GGA-PBEsol run on Ru (ruthenium metal) (P63/mmc), ordered alloy with Cu substituting for 1 of 16 Ru atoms, neutral Ru15Cu supercell, space group P-6m2, uniaxial tension along [0001], all other stress components relaxed finished: true tensile stress (at 1% tensile strain) = 5.29 GPa, true tensile stress (at 2.5% tensile strain) = 12.7 GPa, true tensile stress (at 5% tensile strain) = 23.3 GPa, true tensile stress (at 7.5% tensile strain) = 31.5 GPa, true tensile stress (at 10% tensile strain) = 35.2 GPa, true tensile stress (at 12.5% tensile strain) = 35.9 GPa
PBEsol on HSE06 geometries run on m-hafnia, Mg at the Hf position adjacent to Sn at the Hf position, charge -1, spin 1/2, about C1 symmetry, nucleus: Mg with 6 O at 2.01 to 2.25 Å, part of the defect, 2.17 Å from the atom with the most spin (remark: this charge is never the stable one) finished: quadrupole coupling eQVzz/h of ²⁵Mg = 3.88 MHz, net spin on the atom (in its Voronoi cell) = -0.003 electrons
r2SCAN ΔSCF on r2SCAN+rVV10 geometries run on amorphous InGaZnO4 with 6.9 OH per nm², Ti atom (in Cl2HOTi; bonded to O and 2 Cl, and to 2 O of the surface) of the adsorbed product of the step O-TiCl3* + H2O → O-TiCl2(OH)* + HCl (earlier: TiCl4 binds at O-H and loses Cl as HCl), coverage 0.86 per nm² (remark: not checked against measurements; one small patch, and a learned potential made the glass; the surface is metastable, as it has a lower form; the product may have lower forms; less sure for a transition metal in a compound) finished: initial-state part of the Ti 2p3/2 shift (relative to Ti bonded to 4 Cl in gaseous TiCl4) = -1.17 eV
rev-vdW-DF2//r2SCAN+rVV10 run on sphalerite-type ZnS(110) with one H2S per topmost Zn, of which one third are split into SH and H, etch step *Zn + *SH + HF(g) + H2O(g) → *Zn-F + H2O(g) + H2S(g) (HF turning SH into H2S, with H2O as the proton's relay), A = 1.22 nm² per surface cell (remark: not checked against measurements; the reference surface relaxed to a lower form) finished: co-adsorption energy of both molecules before reaction (negative if bound) = -1.08 eV, reaction energy (from the separated reactants to the separated products, at the best site found) = 0.15 eV
HSE06 on r2SCAN geometries run on a-GaZnO (Ga:Zn = 2:1), O atom (bonded to 3 Ga; 3.95 Å from the defect) at interstitial H (charge -1; as H on metal; nearest metals Ga at 1.7 Å, Zn at 1.8 Å, Ga at 2.2 Å, Zn at 3.0 Å and Ga at 3.1 Å) (remark: such values missed their lab check; a learned potential made the glass; usually not the lowest form at this charge) finished: quadrupole coupling C_Q of ¹⁷O = 3.81 MHz
RPBE on rescaled r2SCAN geometries run on Ta4N3 (I4/mmm), H trapped at a vacancy of N, the lowest of the inequivalent N sites, H next to 6 Ta, including the vacancy's formation, H taken from H2 gas, removed N referred to the pure element (remark: not checked against measurements; a site further from the vacancy may bind it more) finished: solution energy (without zero-point energy) = 1.33 eV, solution energy (with zero-point energy from r2SCAN) = 1.37 eV
RPBE//r2SCAN+rVV10 run on α-cristobalite SiO2(101) with 4.9 single silanols per nm², etch step (*CH2)SiF(CH3)2 + HCl(g) → *CH3 + SiClF(CH3)2(g) (HCl breaking the last Si-C back bond), 1.63 nm² cell (remark: r2SCAN+rVV10 missed its lab check on barriers) finished: activation barrier (from the adsorbed state) = 1.82 eV, transition-state energy (relative to the separated reactants) = 1.74 eV, reverse barrier (from the adsorbed products) = 2.64 eV
HSE06 ΔSCF on r2SCAN geometries run on rhombohedral LAO (R-3c), Hf at the Al position adjacent to Sr at the La position, charge 0, atom: Sr with 12 O at 2.54 to 3.00 Å and 2 Al at 3.18 to 3.24 Å, part of the defect (remark: such values missed their lab check, which had only other elements) finished: core-level Sr 3d binding-energy shift (relative to Sr on La's site at charge -1) = 0.23 eV
r²SCAN run on Ga2O3 in the amorphous state, Ga atom (bonded to 5 O; 3.23 Å from the defect) at interstitial H (charge +1; as a hydroxyl; nearest metals Ga at 2.4 Å, Ga at 2.5 Å, Ga at 3.0 Å, Ga at 3.1 Å and Ga at 3.2 Å) (remark: such values missed their lab check; a learned potential made the glass) finished: quadrupole coupling C_Q of ⁷¹Ga = -7.7 MHz, field-gradient asymmetry η = 0.85
HSE run on O interstitial close to the Si(001)/HfSiO4 interface, 0.5 Å from interface 2 into the Si, lower (001) Si face in contact with HfSiO4, 3×Si bonds for Q = +2, 2×Si bonds for Q = -2 (remark: one site in one model; a metastable level; not converged with the cell's size; its depth differs with its charge; this method missed its lab check; includes rebonding) finished: vertical level above valence band of Si (charge +2 to +1) = 0.79 eV, relaxation energy after the vertical transition (charge +2 to +1) = 0.56 eV, mass-weighted displacement ΔQ between the charge states (+2/+1) = 7.7 amu^½ Å
r²SCAN run on t-phase Hf0.5Zr0.5O2 (P42/nmc) with 6.25% Ba (cation-site basis) and 3.12% compensating O vacancies (O-site basis), on a (111) polar-phase template at 0% epitaxial strain, in its own energetically favored orientation, one Hf15Zr15Ba2O62 quasirandom configuration (remark: not checked against measurements; the tetragonal cell is distorted, and is tetragonal only on average) finished: calculated band gap (counting any defect levels) = 4.41 eV
r2SCAN with semicore states run on a-InGaO (In:Ga = 1:2), O atom (bonded to 3 In at 2.04 to 2.16 Å), melt-quench model no. 4, without defects (remark: such values missed their lab check; a learned potential made the glass) finished: quadrupole coupling C_Q of ¹⁷O = 4.99 MHz
binary-encounter-Bethe (BEB) theory on G0W0 levels//ωB97X-D3(BJ) run on gaseous CF2ClI, name: chlorodifluoroiodomethane (remark: not checked against measurements) finished: total electron-impact ionization cross section at 12 eV = 0.477 Å², total electron-impact ionization cross section at 15 eV = 1.87 Å², total electron-impact ionization cross section at 20 eV = 4.28 Å², total electron-impact ionization cross section at 30 eV = 7.93 Å², total electron-impact ionization cross section at 50 eV = 11.0 Å², total electron-impact ionization cross section at 70 eV = 11.7 Å²
r²SCAN run on Ga segregant at the N-terminated Mo(110)/TiN(111) coincidence interface, 0.98 nm² of interface per solute atom, surface cell ratio 14:13, relative rotation 0.8°, residual TiN strain 0.2% / -2.7% (remark: not checked against measurements; an idealized interface, with no sites tried inside the TiN) finished: segregation energy from a substitutional site in bulk Mo (negative if bound) (most stable site) = -0.27 eV
HSE06 on r2SCAN geometries run on a-GaZnO (Ga:Zn = 1:2), Ga atom (neighbours O at 1.83, 1.89, 1.91, 1.92 and 2.11 Å; nearest metal Ga at 2.71 Å; 4.63 Å from the defect) at an O vacancy (charge +1; the missing O was bonded to 2 Ga and 1 Zn; nearest metals Zn at 1.4 Å, Ga at 2.1 Å, Ga at 2.5 Å, Ga at 2.7 Å and Ga at 3.3 Å) (remark: a learned potential made the glass; this form is never the stable one in HSE06) finished: net s spin on the atom (in its PAW sphere) = 0.002 electrons, net p spin on the atom (in its PAW sphere) = 0.000 electrons, net d spin on the atom (in its PAW sphere) = 0.001 electrons
LDA run on anatase TiO2 with 3 V for Ti and 1 Li for Ti in 16 formula units, lowest arrangement found, stress-free, space group P1, the ideal anatase cell's axes a ≤ b (remark: not checked against measurements; the cell is polar, so this may be a frozen ferroelectric's response; includes local shifts around the defects) finished: ionic polarization from formal charges = 8.1 μC/cm²